Simulation summary

formula & symmetry & theory & result \\
\hline
monoclinic CaMo(PO$_4$)$_2$ & C2/m & r2SCAN+U & Mo quadrupolar coupling constant C$_Q$ (absolute value) 8.27 MHz; highest nuclear quadrupole resonance frequency of molybdenum 2.36 MHz; principal EFG component V$_{zz}$ at the P site -3.29 ×10²¹ V/m²; electric field gradient asymmetry η at the phosphorus nucleus 0.37 \\
Eu2Be2GeO7 & P-421m & DFT (r2SCAN) & Ge quadrupolar coupling constant C$_Q$ (absolute value) 4.91 MHz; highest nuclear quadrupole resonance frequency of germanium 0.814 MHz \\
tetragonal LiBeAsO$_4$ & I$\bar{4}$ & DFT (r2SCAN) & Be quadrupolar coupling constant C$_Q$ (absolute value) 0.068 MHz; highest nuclear quadrupole resonance frequency of beryllium 0.034 MHz; principal EFG component V$_{zz}$ at the As site 1.58 ×10²¹ V/m²; electric field gradient asymmetry η at the arsenic nucleus 0.00; As quadrupolar coupling constant C$_Q$ (absolute value) 11.8 MHz; highest nuclear quadrupole resonance frequency of arsenic 5.92 MHz \\
rhombohedral K$_2$SrBe$_2$F$_8$ & R$\bar{3}$m & DFT (r2SCAN) & Sr quadrupolar coupling constant C$_Q$ (absolute value) 73.8 MHz; highest nuclear quadrupole resonance frequency of strontium 12.3 MHz; principal EFG component V$_{zz}$ at the Be site -0.041 ×10²¹ V/m²; electric field gradient asymmetry η at the beryllium nucleus 0.00; Be quadrupolar coupling constant C$_Q$ (absolute value) 0.052 MHz; highest nuclear quadrupole resonance frequency of beryllium 0.026 MHz \\